Simulation summary

We ran r²SCAN on Ti at the (10-12)[1-210] symmetric tilt grain boundary in hcp Ru (1.46 solute atoms per nm²) (remark: this method missed its lab check) and found that its segregation energy from its most stable site in bulk Ru (negative if bound) (most stable site) is -0.38 eV.